Q: What does r2SCAN give for SrPbRu2O6 (I-42m) (remark: doubtful: it includes the strain energy of another functional's geometry)?
A: The formation enthalpy is -1.62 eV/atom.

Q: What does PBE give for GaSn (P63/mmc)?
A: The volume per atom is 25.0 A^3/atom.

Task: estimate the rev-vdW-DF2 result for Ga2AlBN4 (Cm).
Answer: calculated lowest direct band-gap energy E_dir 2.643 eV

Task: estimate the r2SCAN result for TaWTe8 (P422) (-0.5% uniaxial strain along [001]).
Answer: calculated band-gap energy 0.00 eV

Q: What does PET-OMat-S (machine-learned potential) give for Ti2W2AlC3 (P3m1)?
A: The min. optical phonon freq. at Γ (imag. as negative) is 42.61 cm^-1.

Task: estimate the WC result for WMoS2Se2 (P3m1) (at 1 gigapascals).
Answer: harmonic average of the effective mass of holes over crystal directions 0.749 m₀

Q: What does PET-MAD-S 1.6+D3(BJ) (machine-learned potential) give for Li5NCl2 (R-3m) (at 3 gigapascals)?
A: The volume per atom is 12.3 A^3/atom.

Task: estimate the r2SCAN+rVV10 result for HfSnP2I2 (Pm).
Answer: DOS near E_F (about ±0.2 eV) 0.258 states/eV per atom

Task: estimate the PBE result for RhAuPb4 (I422).
Answer: lattice parameter a 7.114 Å, lattice constant c 5.858 Å, density ρ 12.64 g cm⁻³, mean NN distance 3.007 Å, smallest first-neighbour distance of lead 3.046 Å and maximum first-shell bond length around lead 3.778 Å

Q: What does LDA give for Ga3Al3Sb3Bi2As (Cm) (at 3 gigapascals)?
A: The calculated band-gap energy is 0.48 eV.

Q: What does PBE+D3 give for wurtzite beryllium telluride?
A: The formation enthalpy is -0.20 eV/atom.

Task: estimate the PET-MAD-S 1.6 (machine-learned potential) result for ordered SnS0.5Te0.5 (Cm).
Answer: volume per atom 29.3 A^3/atom